Within r2SCAN+rVV10, for the best-conducting or the mean polarisation, hexagonal Zr₄Al₅C₇ (space group #194) is found to have an energy of the lowest-lying plasmon mode for the most conducting or the mean polarization of 1.48 eV. trigonal Cu₇S₃Cl₄ (space group #156) was studied in r2SCAN, for the best-conducting or the mean polarisation, where its energy of the lowest-lying plasmon mode for the most conducting or the mean polarization equals 1.85 eV. rhombohedral Li₇MgCu₄Ge₃Si (space group #160) was studied in r2SCAN+rVV10, for the best-conducting or the mean polarisation, where its energy of the lowest-lying plasmon mode for the most conducting or the mean polarization equals 2.03 eV. Within r2SCAN, for the best-conducting or the mean polarisation, cubic Ba₃AgBi₄O₁₂ (space group #204) is found to have an energy of the lowest-lying plasmon mode for the most conducting or the mean polarization of 1.81 eV. Within r2SCAN, for the best-conducting or the mean polarisation, orthorhombic LiLa₂Ge₆ (space group #38) is found to have an energy of the lowest-lying plasmon mode for the most conducting or the mean polarization of 14.81 eV. Within r2SCAN+rVV10, for the best-conducting or the mean polarisation, cubic YMg₃Pd₄GeSb₃ (space group #215) (remark: above a zero of ε1 at 1.98 eV that is too damped to count) is found to have an energy of the lowest-lying plasmon mode for the most conducting or the mean polarization of 14.07 eV. Within r2SCAN, for the best-conducting or the mean polarisation, Sc3O4 (space group Pm-3m) is found to have an energy of the lowest-lying plasmon mode for the most conducting or the mean polarization of 2.04 eV. Within r2SCAN, for the best-conducting or the mean polarisation, hexagonal Ti₂MoSi₂N₆ (space group #194) (remark: above a zero of ε1 at 0.97 eV that is too damped to count) is found to have an energy of the lowest-lying plasmon mode for the most conducting or the mean polarization of 15.77 eV. tetragonal Na₄Li₂GeSbS₂ (space group #139) was studied in r2SCAN, for the best-conducting or the mean polarisation, where its energy of the lowest-lying plasmon mode for the most conducting or the mean polarization equals 3.04 eV. tetragonal Tm₃As₂S₃ (space group #139) was studied in r2SCAN+rVV10, for the best-conducting or the mean polarisation (remark: above a zero of ε1 at 2.32 eV that is too damped to count), where its energy of the lowest-lying plasmon mode for the most conducting or the mean polarization equals 18.79 eV. Within r2SCAN, for the best-conducting or the mean polarisation, tetragonal Na₂W₂O₅N (space group #123) is found to have an energy of the lowest-lying plasmon mode for the most conducting or the mean polarization of 1.79 eV. La4Mg2N4S (space group P-3m1) was studied in r2SCAN+rVV10, for the best-conducting or the mean polarisation, where its energy of the lowest-lying plasmon mode for the most conducting or the mean polarization equals 1.85 eV. Within PBEsol, for the best-conducting or the mean polarisation, rhombohedral K₂Cd₁₇ (space group #166) (wavelength: 633, thickness: 10) is found to have an energy of the lowest-lying plasmon mode for the most conducting or the mean polarization of 7.75 eV. rhombohedral MgSc₃Ti₉N₁₄ (space group #146) was studied in r2SCAN, for the best-conducting or the mean polarisation, where its energy of the lowest-lying plasmon mode for the most conducting or the mean polarization equals 1.63 eV. Within r2SCAN, for the best-conducting or the mean polarisation, orthorhombic Li₂Rh₃Si₅ (space group #72) (remark: above a zero of ε1 at 0.78 eV that is too damped to count) is found to have an energy of the lowest-lying plasmon mode for the most conducting or the mean polarization of 19.47 eV. monoclinic Cu₈AlGe (space group #4) (wavelength: 633, thickness: 10) was studied in r2SCAN, for the best-conducting or the mean polarisation, where its energy of the lowest-lying plasmon mode for the most conducting or the mean polarization equals 15.71 eV. Within r2SCAN, for the best-conducting or the mean polarisation, Zr13Re2 (space group I4/m) (remark: above a zero of ε1 at 2.07 eV that is too damped to count) is found to have an energy of the lowest-lying plasmon mode for the most conducting or the mean polarization of 16.94 eV. trigonal Zr₇Se₁₂ (space group #162) was studied in r2SCAN, for the best-conducting or the mean polarisation (remark: above a zero of ε1 at 0.88 eV that is too damped to count), where its energy of the lowest-lying plasmon mode for the most conducting or the mean polarization equals 19.00 eV. Within r2SCAN, for the best-conducting or the mean polarisation, cubic Ba₄Bi₃SnO₁₂ (space group #229) is found to have an energy of the lowest-lying plasmon mode for the most conducting or the mean polarization of 1.54 eV. hexagonal Nb₂BSe (space group #194) was studied in r2SCAN, for the best-conducting or the mean polarisation (remark: above a zero of ε1 at 0.82 eV that is too damped to count), where its energy of the lowest-lying plasmon mode for the most conducting or the mean polarization equals 21.21 eV. Within r2SCAN+rVV10, for the best-conducting or the mean polarisation, monoclinic Ba₃LaZr₂Ti₂N₈ (space group #6) (remark: above a zero of ε1 at 0.50 eV that is too damped to count) is found to have an energy of the lowest-lying plasmon mode for the most conducting or the mean polarization of 12.22 eV. Li16Cu5Al11 (space group F-43m) (wavelength: 633, thickness: 10) was studied in PBEsol, for the best-conducting or the mean polarisation, where its energy of the lowest-lying plasmon mode for the most conducting or the mean polarization equals 2.01 eV. Within r2SCAN+rVV10, for the best-conducting or the mean polarisation, cubic In₃GeO₆ (space group #206) is found to have an energy of the lowest-lying plasmon mode for the most conducting or the mean polarization of 1.77 eV. Within r2SCAN, for the best-conducting or the mean polarisation, 1T-Nb₂CS₂ (remark: above a zero of ε1 at 1.72 eV that is too damped to count) is found to have an energy of the lowest-lying plasmon mode for the most conducting or the mean polarization of 22.23 eV. MgTi2WN4 (space group P63/mmc) was studied in r2SCAN, for the best-conducting or the mean polarisation (remark: above a zero of ε1 at 0.28 eV that is too damped to count), where its energy of the lowest-lying plasmon mode for the most conducting or the mean polarization equals 15.15 eV. NaSr3Ta4O12 (space group Im-3) was studied in r2SCAN, for the best-conducting or the mean polarisation, where its energy of the lowest-lying plasmon mode for the most conducting or the mean polarization equals 2.20 eV. Within r2SCAN, for the best-conducting or the mean polarisation, orthorhombic ZrTa₃S₈ (space group #51) is found to have an energy of the lowest-lying plasmon mode for the most conducting or the mean polarization of 1.07 eV. tetragonal Ba₅Sr₂La₆Mg₁₆Au₁₈Te₁₃ (space group #123) (wavelength: 633, thickness: 10) was studied in r2SCAN, for the best-conducting or the mean polarisation (remark: above a zero of ε1 at 2.82 eV that is too damped to count), where its energy of the lowest-lying plasmon mode for the most conducting or the mean polarization equals 10.17 eV. Within r2SCAN, for the best-conducting or the mean polarisation, tetragonal Li₃Mg₂Si₅ (space group #123) is found to have an energy of the lowest-lying plasmon mode for the most conducting or the mean polarization of 15.64 eV. orthorhombic Li₃SnGe₂ (space group #63) was studied in r2SCAN, for the best-conducting or the mean polarisation (remark: above a zero of ε1 at 5.52 eV that is too damped to count), where its energy of the lowest-lying plasmon mode for the most conducting or the mean polarization equals 14.29 eV. Within r2SCAN+rVV10, for the best-conducting or the mean polarisation, monoclinic Tl₆Se₃I (space group #11) (remark: above a zero of ε1 at 0.81 eV that is too damped to count) is found to have an energy of the lowest-lying plasmon mode for the most conducting or the mean polarization of 10.72 eV. Within r2SCAN, for the best-conducting or the mean polarisation, orthorhombic Sc₃Ga₅ (space group #62) (remark: above a zero of ε1 at 1.24 eV that is too damped to count) is found to have an energy of the lowest-lying plasmon mode for the most conducting or the mean polarization of 14.39 eV.